Crystal & Case & Method & Remark & I$_{IR}$ lost per cell (one line of equal height) [km/mol] \\
\hline
amorphous SiO$_{2}$ slab bearing 4.1 OH per square nanometer of surface & loss peak (mostly the symmetric C-H stretch of CH3 bonded to N) in the infrared difference spectrum (after less before, reacting groups only, field normal to the surface, 20 cm-1 line width) of the step (O)2Hf(NEtMe)2* + H2O → (O)2Hf(NEtMe)(OH)* + HNEtMe (earlier: Hf(NEtMe)4 binds at O-H and loses NEtMe as HNEtMe, then the grafted group loses NEtMe as HNEtMe to another O-H), cell area 1.5 nm² & r2SCAN+rVV10 & not checked against measurements; one small patch, and a learned potential made the glass; the product may have lower forms & 130 \\